DFT results

Within PBE+SOC, Nb2SiC in P4/mmm (+2% biaxial strain in the (001) plane) is found to have a theoretical bandgap energy of 0.0 eV.